{"formula": "Os2Ta", "sg": "Cmcm, No. 63", "xc": "DFT-r2SCAN", "total magnetic moment per atom [μ_B/atom]": 0.00}
{"formula": "rock-salt YN", "sg": "Fm-3m", "xc": "r2SCANh", "total magnetic moment per atom [μ_B/atom]": 0.00}
{"formula": "CuS4TlY2", "sg": "Cmcm, No. 63", "xc": "DFT-HSE06", "total magnetic moment per atom [μ_B/atom]": 0.00}
{"formula": "Cu2O11Ta4", "sg": "C2/c, No. 15", "xc": "DFT-r2SCAN", "total magnetic moment per atom [μ_B/atom]": 0.00}
{"formula": "O8Pb2Ti3", "sg": "C2/m, No. 12", "xc": "DFT-r2SCAN", "total magnetic moment per atom [μ_B/atom]": 0.00}
{"formula": "NiZn3", "sg": "I4/mmm, No. 139", "xc": "DFT-r2SCAN", "total magnetic moment per atom [μ_B/atom]": 0.00}
{"formula": "FNZr", "sg": "P2_1/c, No. 14", "xc": "r2SCAN+rVV10", "total magnetic moment per atom [μ_B/atom]": 0.00}
{"formula": "FeNaNdO6W", "sg": "P2_1, No. 4", "xc": "r2SCAN+U", "remark": "4f moments left out", "total magnetic moment per atom [μ_B/atom]": 0.00}